Calculated properties

| compound | case | method | remark | result |
|---|---|---|---|---|
| a-InGaZnO4 (cooling rate 270 K/ps) | Zn atom (bonded to 4 O at 1.98 to 2.01 Å), defect-free, melt-quenched sample 7 | LAK on r2SCAN geometries | such values missed their lab check; a learned potential made the glass | ⁶⁷Zn NQCC (C_Q) -4.8 MHz |
| amorphous In-Zn-O with In:Zn = 1:3 | Zn atom (bonded to 4 O; 3.54 Å from the defect) at an O vacancy holding two H (charge +2; as one H on metal and a hydroxyl; the missing O was bonded to 1 In and 3 Zn; nearest metals Zn at 1.9 Å, Zn at 1.9 Å, In at 2.4 Å, Zn at 2.5 Å and Zn at 3.0 Å) | r²SCAN | such values missed their lab check; a learned potential made the glass | ⁶⁷Zn NQCC (C_Q) -20.1 MHz; quadrupole asymmetry parameter η 0.87 |